Calculated properties

1. NiAl (Pm-3m), zirconium impurity atoms dissolved, element-rich limits at μi = μi(pure element) or where a vacancy formation energy reaches zero, other compounds neglected: PBEsol on r2SCAN geometries (remark: the same calculation in r2SCAN missed its lab check; this route is in doubt) Q (V_Ni mechanism, equilibrium, Ni-rich, from the most stable site) 6.61 eV, activation energy for Al-vacancy-mediated diffusion at equilibrium under Ni-rich conditions, referenced to the most stable site 2.55 eV, activation energy for Ni-vacancy-mediated diffusion at equilibrium under Al-rich conditions, referenced to the most stable site 3.25 eV, Q (V_Al mechanism, equilibrium, Al-rich, from the most stable site) 3.66 eV
2. NiSi (Pnma), ruthenium impurity atoms dissolved, element-rich limits at μi = μi(pure element) or where a vacancy formation energy reaches zero, other compounds neglected: RPBE on r2SCAN geometries (remark: the same calculation in r2SCAN missed its lab check) Q (V_Ni mechanism, equilibrium, Ni-rich, from the most stable site) 4.49 eV, activation energy for Ni-vacancy-mediated diffusion at equilibrium under Si-rich conditions, referenced to the most stable site 3.56 eV